First-principles data

With HISS, we obtain for Re incorporated on the Ta sublattice (ReTa) in M'-type GdTaO4 (1 in 4) (remark: doubtful) a computed largest gap near EF of 3.099 eV.

Calculations on a neutral Co monovacancy (VCo) in monoclinic double perovskite Sr2CoWO6 (40-atom cell) with DFT (r2SCAN) (remark: doubtful: the cell isn't fully relaxed) yield a near-Fermi-level density of states (DOS, window half-width ≈ 0.4 eV) of 0.116 states/eV per atom, a spin polarization ratio near the Fermi energy of -92.34 %, a total magnetic moment per cell of 11 μ_B and a maximum site-projected spin moment of 3.010 μ_B.